1. CO precursor or reactant on an unpassivated monoclinic HfO2(-111) surface, non-dissociative adsorption, θ = 0.76 nm⁻²: r2SCAN+rVV10 E_def(surface) 0.05 eV, adsorbate contribution to the deformation energy 0.00 eV, adsorbate-surface interaction energy E_int at the adsorbed geometry -0.67 eV, nonlocal correlation contribution to the adsorption energy (dispersion) -0.13 eV, change in zero-point vibrational energy on adsorption 0.05 eV, largest harmonic wavenumber of the adsorbed species 2228 cm-1
2. tricarbonyl(2,3-dimethylbutadiene)ruthenium adsorbed on Si(100)-(2×1), with one H on each dimer atom, non-dissociative adsorption, θ = 0.85 nm⁻²: r2SCAN+rVV10 E_def(surface) 0.01 eV, adsorbate contribution to the deformation energy 0.01 eV, adsorbate-surface interaction energy E_int at the adsorbed geometry -0.55 eV, nonlocal correlation contribution to the adsorption energy (dispersion) -0.45 eV
3. AlMe3 adsorbed on amorphous SiO2 with 2.1 OSiMe3 and 2.1 OH per nm², non-dissociative adsorption, θ = 0.69 nm⁻²: r2SCAN+rVV10 (remark: distant slab atoms move, so it may depend on the cell's size; one small patch, and a learned potential made the glass; the surface is metastable, as it has a lower form) E_def(surface) 0.23 eV, adsorbate contribution to the deformation energy 0.30 eV, adsorbate-surface interaction energy E_int at the adsorbed geometry -1.66 eV, nonlocal correlation contribution to the adsorption energy (dispersion) -0.40 eV
4. HCl adsorbed on fluorinated α-Al2O3(0001), with 5.1 terminal F and 5.1 bridging F per nm², coverage 0.73 per nm², intact: r2SCAN+rVV10 E_def(surface) 0.59 eV, adsorbate contribution to the deformation energy 0.03 eV, adsorbate-surface interaction energy E_int at the adsorbed geometry -1.07 eV, nonlocal correlation contribution to the adsorption energy (dispersion) -0.16 eV, change in zero-point vibrational energy on adsorption 0.07 eV, largest harmonic wavenumber of the adsorbed species 2427 cm-1
5. MoF6 adsorbed on β-Si3N4(0001) with 6.0 NH2 and 6.0 NH per nm², coverage 0.67 per nm², intact: r2SCAN+rVV10 (remark: the gap nearly closes, so it's sensitive to the cell and method; at best metastable, as a reacted form is lower in r2SCAN+rVV10) E_def(surface) 0.53 eV, adsorbate contribution to the deformation energy 1.11 eV, adsorbate-surface interaction energy E_int at the adsorbed geometry -2.73 eV, nonlocal correlation contribution to the adsorption energy (dispersion) -0.34 eV